Simulation summary

compound, symmetry, system, method, remark, result
Al1 Mo3, "Pm-3n, #223", "vacancy-assisted yttrium migration, occupying the Mo lattice site, associated with a missing Mo atom", optB86b-vdW on r²SCAN geometries, not checked against measurements, solute-vacancy binding energy (positive if they attract) 1.60 eV
ordered Hf0.5Zr0.5O2, "Pc, #7", "pair made of a tantalum-on-hafnium substitution and a carbon-on-oxygen substitution, polar orthorhombic phase, Hf and Zr in alternate (001) planes, charge -1, on the O site with 2 Hf at 2.12 to 2.24 Å and 2 Zr at 2.15 to 2.26 Å, atom: Ta with 1 C at 1.94 Å and 6 O at 2.00 to 2.29 Å, part of the defect", PBEsol ΔSCF on r²SCAN geometries, "such values missed their lab check, which had only other elements; the frozen core may make Ta's shifts 10 to 20% too large", core-level Ta 4f binding-energy shift (relative to Ta on Hf's site at charge +1) -1.73 eV
adsorbate-free Ru(0001), -, "surface Ru atom (bonded to 9 Ru, and to 2 C and Ru of the adsorbate; 0.1 Å above the adsorbate-free surface's top heavy atom) beside intact adsorbed (benzene)(1,3-cyclohexadiene)ruthenium, coverage 0.99 × 10¹⁴ cm⁻²", r²SCAN on r²SCAN+rVV10 geometries, "partly dissociated, with a bond stretched by over 18%", "Bader charge of Ru (ground state) 0.08 e; Bader charge of Ru (with the core hole, counting its charge) -0.21 e"
bare wurtzite ZnO(10-10), -, "etch step Cl2(g) → Cl (on 1 O and 1 Zn) + Cl (on 2 Zn), with the surface's Zn-O formed, and Zn-O parted (Cl2 breaking its Cl-Cl bond), 1.34 nm² cell", r²SCAN+rVV10, charges from the smooth valence density, Bader charge of the reacting Zn atom at the transition state 1.23 e; Bader charge of the reacting O atom at the transition state -0.90 e
"aqueous conversion of [Y(C4H5O6)(H2O)6]²⁺ (dodecahedral, singlet, ligand bound by 1 alcohol OH and 1 carboxyl O, protonated at alcohol O, carboxyl O and coordinated alcohol O) to [Y(C4H5O6)(H2O)7]²⁺ (dodecahedral, singlet, ligand bound by 1 carboxyl O, protonated at alcohol O ×2 and carboxyl O)", -, "balanced by liquid water; ligand, in any protonation state: L-tartrate", r²SCAN-D4/SMD//B3LYP-D4 with no outer waters, not checked against measurements, standard Gibbs energy change at 25 °C 21.3 kJ/mol
Cl-terminated Si(100)-(2×1) (one Cl per dimer atom), -, "F atom (in F2Si; bonded to Si; one of 2 alike) of reacted SiF2 (turned into ClF2Si (with Cl from the slab, on Si)), coverage 0.85 × 10¹⁴ cm⁻²", r²SCAN ΔSCF on r²SCAN+rVV10 geometries, not checked against measurements; other products may be lower, core-level F 1s binding-energy shift (relative to F bonded to Si in gaseous SiF2) -1.48 eV; initial-state part of the F 1s shift (relative to F bonded to Si in gaseous SiF2) 0.39 eV; final-state (screening) part of the F 1s shift (relative to F bonded to Si in gaseous SiF2) -1.87 eV
amorphous SiO2 with 4.1 OH/nm², -, "reaction O-H* + O-SiI3* → (O)2SiI2* + HI (later ligand exchange; following O-H* + SiI4 → O-SiI3* + HI; the grafted Si is bonded to one O of the surface), lateral cell area of 1.45 nm²", r²SCAN+rVV10, one patch of a glass that a learned potential made, length of the new Si-O bond in the product 1.65 Å
gaseous Ir(CO)(thf), -, name: carbonyl(tetrahydrofuran)iridium, ωB97M-V//ωB97X-D3(BJ), not checked against measurements, adiabatic ionization energy 7.10 eV
"Si0.5Ge0.5(100)-(2×1), with one F on each dimer atom", -, "etch step (*GeF)(*Si)2SiF + F2(g) → (*GeF)(*Si)SiF2 + *SiF (F2 breaking the Si-Si back bond), at the Si that starts bonded to F at 1.59, Si at 2.35, Si at 2.35 and Ge at 2.47 Å, whose 2.35 Å bond breaks, 1.22 nm² cell", rev-vdW-DF2//r²SCAN+rVV10, not checked against measurements; one random arrangement of the alloy, reaction energy (from the separated reactants to the product) -6.95 eV
clean (100)-oriented TiN surface, -, "surface Ti atom (bonded to 5 N, and to Co and C of the adsorbate; 0.3 Å above the adsorbate-free surface's top heavy atom) beside the adsorbed product of the step CoCp(CO)2 → Co(C5H5)(CO)* + CO*, coverage 0.86 × 10¹⁴ cm⁻²", RPBE ΔSCF on r²SCAN+rVV10 geometries, "its lab check passed, but had no case like this; its calibration, in a metal, may not carry over; the product may have lower forms", "core-level Ti 2p3/2 binding energy (from the Fermi level, calibrated to one measured line) 455.06 eV"
"4H-SiC(000-1), with one H on each top C atom", -, "etch step (*Si)3CH + F(g) → (*Si)3C• + HF(g) (F• taking H), 0.98 nm² cell", r²SCAN+rVV10, "not checked against measurements; on the hexagonally stacked one of this polytype's two terraces; the gas has taken charge in one state, which semilocal DFT tends to put too low", adsorption energy before reaction (negative if bound) -1.55 eV
monoclinic ZrO2, "P2_1/c, #14", "pair made of a gallium-on-zirconium substitution and a chlorine-on-oxygen substitution, charge -1, spin 1/2, on the O site with 3 Zr at a mean 2.09 Å, about C1 symmetry, nucleus: Zr with 7 O at 2.07 to 2.27 Å, 3.18 Å from the atom with the most spin", PBEsol on HSE06 geometries, not checked against measurements; this charge is never the stable one, quadrupole coupling eQVzz/h of ⁹¹Zr -11.7 MHz
anatase TiO2, "I4_1/amd, #141", "pair made of a nitrogen-on-oxygen substitution and a magnesium-on-titanium substitution, charge 0, spin 1/2, about Cs symmetry, nucleus: O with 1 N at 1.36 Å and 3 Ti at 2.06 to 2.60 Å, 1.36 Å from the atom with the most spin", r²SCAN on HSE06 geometries, in a test radical the isotropic part was over 25% off the all-electron value, isotropic ¹⁷O hyperfine coupling a -46.3 MHz; axial ¹⁷O hyperfine coupling b (A∥ = a + 2b) -51.8 MHz
gas-phase oxidative addition of N2H4 to RhH(CO)3 to form RhH(NH2)2(CO)3, -, -, ωB97X-D3(BJ), -, "N-N distance (broken bond, in the product) 2.80 Å; N-N Mayer bond order (broken bond, in the product) 0.00; Rh-N distance (new bond in the product) 2.05 Å; Hirshfeld charge on the Rh in the product 0.36 e"
single Ge atom adsorbed on Cu(110), -, -, r²SCAN+rVV10, -, distance to the nearest Cu atom (at its lowest site) 2.44 Å; height above the clean surface's outermost atom (at its lowest site) 1.17 Å; Bader charge (at its lowest site) -0.02 e; magnitude of its Hirshfeld spin moment (at its lowest site) 0.00 μB
a single V adatom on monolayer WS2, -, -, HSE06+D3(BJ)//r²SCAN+rVV10, the same calculation in r2SCAN+rVV10 missed its lab check on metal adatoms, adsorption energy from the free atom (negative if bound) -1.685 eV
"hydroxylated m-HfO2(-111) with 2.3 terminal OH, 2.3 bridging OH and 2.3 H2O per nm²", -, "O atom (bonded to O and 2 Hf of the surface) of adsorbed atomic O, coverage 0.76 × 10¹⁴ cm⁻²", r²SCAN on r²SCAN+rVV10 geometries, "less sure, as electrons probably drifted into a level that the hole pulls down", "Bader charge of O (with the core hole, counting its charge) -0.35 e; adsorbate's gain of Bader electrons with the core hole (which overstates the charge transfer) 0.73"
In1 Lu2 Ni2, "Cmmm, #65", "(101) surface on top, current in-plane and orthogonal to [10-1], single-crystal, purely diffuse surfaces, a the shorter of the a and b axes", r²SCAN + a Boltzmann size-effect model, not checked against measurements; its bulk resistivity comes from a calculation that missed its lab check, thin-film resistivity at 295 K (5 nm thick) 58.7 μΩ cm; thin-film resistivity at 295 K (10 nm thick) 47.0 μΩ cm; thin-film resistivity at 295 K (20 nm thick) 40.6 μΩ cm
clean NiSi(010) slab (Miller indices referred to the Pnma cell with b shortest), -, "surface Si atom (bonded to 4 Ni and Si, and to Ga of the adsorbate; 0.2 Å above the adsorbate-free surface's top heavy atom) beside intact adsorbed GaCl3, coverage 0.89 × 10¹⁴ cm⁻²", r²SCAN+rVV10, "the thin slab distorts; the surface is metastable, as it has a lower form; partly dissociated, with a bond stretched by over 18%; at best metastable, as a reacted form is lower", shortest bond length Si-Ni 2.28 Å; longest bond length Si-Ni 2.44 Å; bond length Si-Si 2.48 Å; bond length Si-Ga (to the adsorbate) 2.40 Å
Al1 Rh1, "Pm-3m, #221", niobium-on-aluminum substitution, DFT (r2SCAN), not checked against measurements, solution energy (against bulk Nb and bulk Al) 2.23 eV
cassiterite (SnO2), -, "ruthenium-on-tin substitution, charge 0, spin 1, about D2h symmetry, nucleus: Sn with 6 O at 2.06 to 2.07 Å, 3.19 Å from the atom with the most spin, mean of 2 alike", PBEsol on HSE06 geometries, -, net spin on the atom (in its Voronoi cell) -0.006 electrons
MgZn7Se8, F-43m, "Cl on Se's site, an ordered alloy, on the 16e site with 3 Zn + 1 Mg neighbours at a mean 2.47 Å", DD-RSH-CAM, -, "distance from the Cl atom to its nearest neighbour, Mg (charge +1) 2.42 Å; displacement of the Cl atom from the lattice site (charge +1) 0.02 Å"
bare Pt(111), -, "ordered monolayer of the alcohol C18H38O (R-OH → RO* + ½ H2, R = octadecyl), 3.75 molecules per nm², 1 per cell", rev-vdW-DF2, this kind of calculation missed its lab check; such changes were mostly too negative, change in work function on coating -1.12 eV
Nb, Im-3m, W on Nb's site, DFT (r2SCAN), the same calculation in PBEsol missed its lab check, isotropic principal value of the elastic dipole (positive if it expands the crystal) -2.8 eV
a regular Si-N bond near the interface of nitrided SiO2 on the polar faces of 4H-SiC, -, "1.6 Å into the amorphous SiO2 from interface 1, the Si face, (0001), of 4H-SiC against nitrided SiO2, total charge 0, reaction: Si-N + H2 → Si-H + H-N", DFT (r2SCAN), one path at one site in one model; may include a change elsewhere in the stack; not checked against measurements, energy of the initial state relative to the neutral site alone and H2 in the gas 0.01 eV; energy of the transition state relative to the neutral site alone and H2 in the gas 2.23 eV; energy of the final state relative to the neutral site alone and H2 in the gas 0.90 eV
Al1 N1, -, "native aluminum interstitial, total spin moment of 0 μB in the +3 charge state and 1 μB in the +2 charge state, with a metastable structure in the +2 charge state", hybrid DFT (HSE06), one charge is never the lowest (negative U); such energies were too low in their lab check, vertical photoionization energy (electron release from charge +2) 3.50 eV; vertical emission energy if radiative (hole capture at charge +2) 2.09 eV
"Ge(100)-(2×1), with one Br on each dimer atom", -, "etch step (*Ge)2GeBr2 + F(g) → (*Ge)GeBr2F + *Ge• (F• breaking the Ge-Ge back bond; once the site has reacted with 1 Br2), 1.28 nm² cell", RPBE//r²SCAN+rVV10, not checked against measurements; includes the strain of a crowded layer; its electronic state is in doubt; one ligand starts as a bridge to another atom; other bonds change too, reaction energy (from the separated reactants to the product) -4.03 eV
bare Co(0001), -, "B atom (in B2H5; bonded to 3 H and B, and to 3 Co of the surface) of the adsorbed product of the step B2H6 → H* + B2H5* (B2H6 dissociates at its B-H bond), coverage 1.19 per nm²", RPBE ΔSCF on r²SCAN+rVV10 geometries, "its lab check passed, but had no case like this; the product may have lower forms", "core-level B 1s binding energy (from the Fermi level, calibrated to one measured line) 189.90 eV"
the reaction Ir(EtCp)(chd)* → Ir(EtCp)* + chd* on Ir(111) precovered with 5.0 O per nm², -, "1.61 nm² cell, chd: 1,3-cyclohexadiene", RPBE//rev-vdW-DF2, "an adsorbed state may be short-lived; the path may rise further; only an estimate, as no saddle converged; the reactant is unbound in this method, so this means little", activation barrier from the adsorbed reactant 0.45 eV
"bare tetragonal SrTiO3(001), SrO-ended", -, "etch step SOCl2(g) → Cl (on 4 Sr) + SOCl (on 1 O and 3 Sr), with the surface's Ti-O, Sr-O, Sr-O and Sr-O parted (SOCl2 breaking its S-Cl bond), 1.21 nm² cell", ωB97M-V//r²SCAN+rVV10, not checked against measurements; a higher saddle may lie on the way; a lower path may exist; the path starts from an adduct; the saddle covers only a later part of the step; the saddle covers only part of the step; the saddle may be that of another motion, reverse barrier 1.10 eV
Al1 C1 Ti2, "P6_3/mmc, #194", "vacancy-assisted zinc migration, occupying the Al lattice site, associated with a missing Al atom", optB86b-vdW on r²SCAN geometries, not checked against measurements, solute-vacancy binding energy (positive if they attract) 0.06 eV
h-BN, -, "pair made of a magnesium-on-boron substitution and a carbon-on-boron substitution, at the measured lattice, charge -1, spin 1/2, about C1 symmetry, nucleus: B with 3 N at 1.40 to 1.49 Å, 2.46 Å from the atom with the most spin", r²SCAN on HSE06 geometries, this charge is never the stable one; in a test radical the isotropic part was over 25% off the all-electron value, isotropic ¹¹B hyperfine coupling a 16.8 MHz; axial ¹¹B hyperfine coupling b (A∥ = a + 2b) 7.79 MHz